Si–O bond cleavage in Si(OSiH3)(OH)2-OSiH3 (a cluster model of SiO2) by H2O2 in aqueous solution with the reagent's O–O bond left intact, 3 further explicit waters, etchant at 1 mol/L, associative path by ωB97M-V/SMD//B3LYP-D4 (remark: this method missed its lab check) -> gas-phase electronic contribution to the activation free energy at 25 °C -13.3 kJ/mol, continuum solvation contribution to the Gibbs energy of activation at 25 °C 30.1 kJ/mol, ZPE correction to the activation free energy at 25 °C 3.6 kJ/mol, thermal enthalpy contribution to the Gibbs free energy of activation at 25 °C -5.3 kJ/mol, entropic barrier −TΔS‡ at 25 °C 67.2 kJ/mol
transition state in the aqueous cleavage of the Ge-H bond of Ge(GeH3)2(OH)-H (a cluster model of germanium) by HF, 3 further explicit waters, etchant at 1 mol/L, direct path with no adduct; at this point: Ge-F forms, Ge-H breaks and H transfer by B3LYP-D4/C-PCM -> length of the Ge–H bond to the leaving group 1.859 Å, imaginary frequency magnitude 1005 cm^-1, bond-forming Ge–F distance 1.943 Å, ∠(forming bond, bond to LG) 173 °
the reaction MoH2(EtCp)2* → MoH(EtCp)2* + H* on Mo(110) by harmonic transition-state theory on rev-vdW-DF2 (remark: this method missed its lab check on barriers; it probably has a faster way to split) -> log10(k_f/s⁻¹) at 200 °C 12.0, log10(k_f/s⁻¹) at 300 °C 12.3, log10(k_f/s⁻¹) at 400 °C 12.4, log10 of the site-normalized backward rate constant in s⁻¹ at unit coverages, 300 °C 10.1, log10 of the reactive sticking probability at 300 °C 0.0
perovskite SrTiO3 with 4 Ca for Sr in 8 formula units, one quasi-random cell, (001) film at 0% biaxial strain, space group Pm, pseudocubic axes a ≤ b, single domain at 0 K and fixed strain by r2SCAN+rVV10 with PBEsol's Born charges and ε∞ (remark: this method missed its lab check; the perovskite cell's tilts and polarity may come from its cation order; for one orientation of the dopants; the cell is polar, so this may be a frozen ferroelectric's response; omits the quantum motion that keeps real SrTiO3 non-polar) -> out-of-plane ε_r between E = −1 and +1 MV/cm 144, out-of-plane induced polarization at 1 MV/cm 12.66 μC cm⁻², capacitive energy density at 1 MV/cm (E ⊥ film plane) 5.84 J/cm³
β-Ga2O3 (C2/m) with W on 8.33% of the Ga sites (3.2×10²¹ cm⁻³), periodic array of neutral dopants, site beside 6 O, at the undoped r2SCAN lattice, site symmetry m, no spin-orbit coupling by TASK on r2SCAN geometries (remark: not checked against measurements) -> folding-corrected conduction band slope dE/dk relative to the undoped band's, at the energy one electron per dopant would fill up to 0.95, conduction-band spectral weight after unfolding, at the energy one electron per impurity atom would reach 92 %, proportion of conduction-band wavefunction weight on W sites at E_F assuming one electron per dopant 3.2 %, percentage contribution of the replaced atom to the undoped conduction band, at the level it would fill to if each dopant gave one electron 4.1 %
sinoite (Si2ON2), substitutional La on the Si site (La_Si) by DD-RSH-CAM (remark: this charge state isn't settled) -> nearest-neighbour distance d_NN of La (neighbour: O), charge -1 2.15 Å, La off-site displacement, q = -1 0.87 Å, nearest-neighbour distance d_NN of La (neighbour: N), charge -2 2.29 Å, La off-site displacement, q = -2 0.79 Å, nearest-neighbour distance d_NN of La (neighbour: O), charge -3 2.20 Å, La off-site displacement, q = -3 0.75 Å
Ir_3 on α-cristobalite SiO2(101) with 4.9 F/nm², lowest heaped or upright form by r2SCAN+rVV10 -> minimum Ir-Ir interatomic distance in the cluster 2.35 Å, shortest bond length to surface O 2.14 Å, cluster net charge from Bader analysis 0.04 e, net spin magnetization of the cluster by Hirshfeld partitioning 2.9 μ_B, cluster/support interaction energy with the isolated cluster kept at its adsorbed geometry (positive for attraction) 1.38 eV
hexagonal Zr4Al3 (P6/mmm) by r²SCAN -> a-axis lattice constant 5.4431 Å, length of lattice vector c 5.382 Å [expt.: a = 5.424, c = 5.405 Å (hexagonal)]
cubic Rh (Fm-3m), freestanding 1.76-nm-thick (111)-oriented thin film, 8 atomic layers by RPBE on rescaled r2SCAN geometries (remark: the relaxation wasn't fully converged; functionals differ widely on its moments) -> maximum atomic magnetic moment 0.00 μ_B
low-density amorphous structure of InGaZnO4 at 5.53 grams per cubic centimetre, O atom (bonded to 2 In, 1 Ga and 1 Zn at 1.84 to 2.65 Å), defect-free, quenched sample 6 by LAK on r2SCAN geometries (remark: such values missed their lab check; a learned potential made the glass) -> C_Q(¹⁷O) 1.83 MHz
clean Si(001)-2×1 with a single Sb atom at the nearest non-bonded equivalent surface site, reaction SiH3CH3(g) → SiH2CH3* + H* (dissociative adsorption) at the two atoms of one dimer (bare Si and bare Si), 2.36 nm² cell by r2SCAN+rVV10 -> ZPE shift of the forward reaction barrier, from the adsorbed state -0.01 eV, ZPE correction to the apparent activation barrier, measured from the separated reactants 0.01 eV, ZPE(adsorbed state before reaction) − ZPE(separated reactants) 0.03 eV, difference in zero-point energy between the product and the separated reactants (product minus reactants) 0.04 eV
Mg and Hf co-doped wurtzite Al0.67Sc0.33N (8.33% and 8.33% of cation sites, respectively), stress-free, one quasi-random Al24Sc16Hf4Mg4N48 cell, single domain by r²SCAN (remark: not checked against measurements) -> second-order elastic constant C11 282 GPa, second-order elastic constant C12 149 GPa, second-order elastic constant C13 133 GPa, second-order elastic constant C33 149 GPa, second-order elastic constant C44 104 GPa
polar dissociation of an isolated C2HF molecule to CF⁺ and CH⁻ by electron impact, parent molecule: fluoroacetylene by ωB97M-V//ωB97X-D3(BJ) (remark: not checked against measurements) -> thermochemical threshold at 0 K 15.32 eV
NiP (Pbca), r2SCAN structure, axes a < c < b by HSE06 + Boltzmann transport with a constant mean free path (remark: the same calculation in r2SCAN missed its lab check; the mean Hall coefficient's sign depends on the scattering that is assumed) -> apparent carrier concentration from the magnitude of the mean Hall coefficient at 295 K 3.28 ×10²² cm⁻³, μ_H/λ at 295 K (mean free path λ in nm) 0.589 cm²/(V s)
dipolar dissociation (DD) channel e⁻ + TeBr3 → Br⁻ + [TeBr2]⁺ + e⁻ (gas phase) by r2SCAN-D4//ωB97X-D3(BJ) (remark: not checked against measurements) -> thermochemical threshold at 0 K 6.51 eV
the fcc Cu(001) / Al-terminated CsCl-type NiAl(001) junction, listed from the bottom up, matched at 5:4 surface cells, strained by up to 0.7%, each crystal's close-packed rows turned from the last one's by 27° by r2SCAN + Landauer transport (remark: this method missed its lab check on sharp joins of pure metals; an idealized interface) -> resistance–area product (RA) 0.616 fΩ m², mean electron reflectivity seen from the lower Cu 42.2 %, average reflection probability of electrons arriving from the overlying NiAl 36.0 %, Landauer conductance per unit area 0.6351 ×10¹⁵ S/m²
amorphous indium gallium zinc oxide with an atomic ratio of In:Ga:Zn = 2:1:2, O atom (neighbours Ga at 1.81 Å (which has 4 O), In at 2.01 Å (4 O), Zn at 2.02 Å (4 O); 1.88 Å from the defect) at an O vacancy (charge +2; the missing O was bonded to 2 In, 1 Ga and 1 Zn; nearest metals Ga at 2.1 Å, Zn at 2.4 Å, In at 2.4 Å, In at 2.6 Å and Ga at 3.2 Å), 1 eV broadening, energy scale calibrated to ZnO's measured peak by r2SCAN with half a core hole (remark: such values missed their lab check; a learned potential made the glass) -> O K-edge onset energy (σ = 0.25 Mb) 531.60 eV, O K-edge XAS centroid (528–548 eV) 538.89 eV, location of the 1st of 4 maxima in the O K-edge absorption cross-section 535.2 eV, photon energy of O K-edge absorption peak 2 of 4 537.2 eV, O K-edge photoabsorption peak location (no. 3 of 4) 539.1 eV, location of the 4th of 4 maxima in the O K-edge absorption cross-section 544.5 eV
reaction Ni(tmeda)* + O* → Ni(CH3N(CH3)CH2CHN(CH3)CH3)* + OH* on Ni(111), tmeda: tetramethylethylenediamine by harmonic transition-state theory on r2SCAN+rVV10//rev-vdW-DF2 (remark: the same calculation in rev-vdW-DF2 missed its lab check on barriers; a lower minimum lies just before the saddle) -> log10 k_fwd (s⁻¹ per site, unit coverages) at 200 °C -0.6, log10 k_fwd (s⁻¹ per site, unit coverages) at 300 °C 1.8, log10 k_fwd (s⁻¹ per site, unit coverages) at 400 °C 3.5
missing O atom near the interface of amorphous Al2O3 with amorphous SiO2, 2.6 Å into the amorphous Al2O3 from interface 1, at a site bonded to 3 Al, Fermi level at the VBM of amorphous Al2O3, against O2 molecules by r²SCAN (remark: one site in one model; not converged with the cell's size; not checked against measurements) -> formation energy of the defect with charge q = -2 15.29 eV
ionization of neutral VO2Cl(H2O)3 in water yielding the VO2Cl(OH)⁻ anion, H⁺ and 2 H2O by ωB97M-V/SMD//B3LYP-D4 with 12 explicit outer waters plus a DLPNO-CCSD(T) correction found without them (remark: the same calculation in ωB97M-V/SMD missed its lab check; the method's mean absolute error on like measurements is 1.9 log units; a large T1 diagnostic) -> pK_a at 25 °C 2.1
pristine C54-TiSi2(001), reaction SiMe3(NMe2) → C5H14NSi* + H* (by C-H scission; SiMe3(NMe2) = (dimethylamino)trimethylsilane), 1.57 nm² cell, gas at 10 Pa by transition-state theory on rev-vdW-DF2//r2SCAN+rVV10 (remark: this method missed its lab check on sticking probabilities; the slab has a lower form) -> log10 of the reactive uptake coefficient at 250 °C -3.9
HfZrO4 (P21), interstitial Si, an ordered alloy by HSE06 (remark: a lower state may be missing; the host's gap may be too narrow; this method missed its lab check) -> trap level E_t − E_v (2+/4+) 4.03 eV, trap depth E_c − E_t (2+/4+) 1.71 eV, trap level E_t − E_v (0/2+) 4.32 eV, trap depth E_c − E_t (0/2+) 1.43 eV, trap level E_t − E_v (2−/0) 4.90 eV, trap depth E_c − E_t (2−/0) 0.85 eV
p(2×2)-O/Ir(111) (0.25 ML, fcc hollow), surface Ir atom (bonded to 9 Ir, and to F of the adsorbate; 1.2 Å below the adsorbate-free surface's top heavy atom) beside reacted CF (split into CO (with O from the slab, on Ir) and F (on Ir)), coverage 0.98 per nm² by r2SCAN+rVV10 (remark: other products may be lower) -> d_min(Ir–Ir) 2.67 Å, upper end of the Ir–Ir bond-length range 2.75 Å, bond length between surface Ir and adsorbate F 1.96 Å
zincblende InP (F-43m), P vacancy (V_P), net spin 0 μB at charge +3 and 1 μB at charge +2 by r2SCAN + one-dimensional multiphonon theory with HSE06 coupling (remark: one charge is never the lowest (negative U); other routes probably dominate; such values missed their lab check badly, and real capture can be far faster) -> direct MPE hole capture cross section at 300 K (initial charge +2) 1.1e-20 cm²